First-principles data

Rb₂PtNpO₆ (I4/mmm, tetragonal) by DFT (r2SCAN) → rubidium electric field gradient (V_zz) -0.41 ×10²¹ V/m², asymmetry parameter of the electric field gradient at Rb 0.98, Rb NQCC (absolute value) 1.33 MHz, highest NQR transition frequency for Rb 0.767 MHz
Zn2GaAsO6 (C2/c) by DFT (r2SCAN) → zinc electric field gradient (V_zz) -2.25 ×10²¹ V/m², asymmetry parameter of the electric field gradient at Zn 0.48, Zn NQCC (absolute value) 6.63 MHz, highest NQR transition frequency for Zn 1.91 MHz, gallium electric field gradient (V_zz) 6.02 ×10²¹ V/m², asymmetry parameter of the electric field gradient at Ga 0.03
BaRuGa₃ (Pm-3m, cubic) by DFT (r2SCAN) → barium electric field gradient (V_zz) 0.00 ×10²¹ V/m², ruthenium electric field gradient (V_zz) 0.00 ×10²¹ V/m², gallium electric field gradient (V_zz) -20.3 ×10²¹ V/m², asymmetry parameter of the electric field gradient at Ga 0.00, Ga NQCC (absolute value) 83.8 MHz, highest NQR transition frequency for Ga 41.9 MHz
YZr₂Ga₆ (P6/mmm, hexagonal) by DFT (r2SCAN) → yttrium electric field gradient (V_zz) -1.04 ×10²¹ V/m², asymmetry parameter of the electric field gradient at Y 0.00, zirconium electric field gradient (V_zz) -0.53 ×10²¹ V/m², asymmetry parameter of the electric field gradient at Zr 0.00, Zr NQCC (absolute value) 2.26 MHz, highest NQR transition frequency for Zr 0.678 MHz